GePt2SiTi2 [P-4m2] was studied in PBEsol+DMFT, where its maximum long-time d-shell magnetic moment in the paramagnetic phase equals 0.042 μ_B and its largest instantaneous d-electron local moment equals 1.579 μ_B.

CuAlGaO4 [Imma] was studied in PBEsol+DMFT, where its maximum long-time d-shell magnetic moment in the paramagnetic phase equals 0.950 μ_B and its largest instantaneous d-electron local moment equals 0.979 μ_B.

C2FeN2S2 [P-1] was studied in PBEsol+DMFT, where its maximum long-time d-shell magnetic moment in the paramagnetic phase equals 3.744 μ_B and its largest instantaneous d-electron local moment equals 3.791 μ_B.

Cd3Fe2Ru [P4/mmm] was studied in PBEsol+DMFT, where its maximum long-time d-shell magnetic moment in the paramagnetic phase equals 2.465 μ_B and its largest instantaneous d-electron local moment equals 2.635 μ_B.

MnTi3 [Immm] was studied in PBEsol+DMFT, where its maximum long-time d-shell magnetic moment in the paramagnetic phase equals 0.135 μ_B, its largest instantaneous d-electron local moment equals 1.843 μ_B and its quasiparticle mass renormalization equals 1.199.

Within PBEsol+DMFT, LaNi2P2 [I4/mmm] (under biaxial strain of +1% in the (001) plane) is found to have a maximum long-time d-shell magnetic moment in the paramagnetic phase of 0.033 μ_B, a largest instantaneous d-electron local moment of 0.983 μ_B and a quasiparticle mass renormalization of 1.184.

Within PBEsol+DMFT, AsGeTi [P4/nmm] is found to have a maximum long-time d-shell magnetic moment in the paramagnetic phase of 0.050 μ_B, a largest instantaneous d-electron local moment of 1.608 μ_B and a quasiparticle mass renormalization of 1.090.

Within PBEsol+DMFT, Al2ScTiZn4 [P4/mmm] is found to have a maximum long-time d-shell magnetic moment in the paramagnetic phase of 0.546 μ_B, a largest instantaneous d-electron local moment of 1.803 μ_B and a quasiparticle mass renormalization of 1.266.

Within PBEsol+DMFT, AlB2-type NbB2 [P6/mmm] is found to have a maximum long-time d-shell magnetic moment in the paramagnetic phase of 0.000 μ_B, a largest instantaneous d-electron local moment of 1.677 μ_B and a quasiparticle mass renormalization of 1.067.

Within PBEsol+DMFT, YTi2Mn3 [P4/mmm] is found to have a maximum long-time d-shell magnetic moment in the paramagnetic phase of 2.618 μ_B and a largest instantaneous d-electron local moment of 3.074 μ_B.

CoNi4Pd [Cmmm] was studied in PBEsol+DMFT, where its maximum long-time d-shell magnetic moment in the paramagnetic phase equals 1.656 μ_B and its largest instantaneous d-electron local moment equals 1.893 μ_B.

Within PBEsol+DMFT, Nb2MoZn [P4/mmm] (-0.75% uniaxial strain along [110]) is found to have a maximum long-time d-shell magnetic moment in the paramagnetic phase of 0.090 μ_B, a largest instantaneous d-electron local moment of 1.758 μ_B and a quasiparticle mass renormalization of 1.095.

AsNi2 [P4/nmm] was studied in PBEsol+DMFT, where its maximum long-time d-shell magnetic moment in the paramagnetic phase equals 0.088 μ_B, its largest instantaneous d-electron local moment equals 1.005 μ_B and its quasiparticle mass renormalization equals 1.378.

half-Heusler LuNiSb was studied in PBEsol+DMFT, where its maximum long-time d-shell magnetic moment in the paramagnetic phase equals 0.025 μ_B and its largest instantaneous d-electron local moment equals 0.947 μ_B.

CaRuS6Sr2 [I4/m] was studied in PBEsol+DMFT, where its maximum long-time d-shell magnetic moment in the paramagnetic phase equals 0.066 μ_B and its largest instantaneous d-electron local moment equals 1.227 μ_B.

Co4HfZr [F-43m] was studied in PBEsol+DMFT, where its maximum long-time d-shell magnetic moment in the paramagnetic phase equals 0.240 μ_B, its largest instantaneous d-electron local moment equals 1.477 μ_B and its quasiparticle mass renormalization equals 1.416.